Calculations on hexagonal YScCTe (space group P63mc) with HSE06 hybrid DFT yield a calculated VBM–CBM gap of 0.00 eV.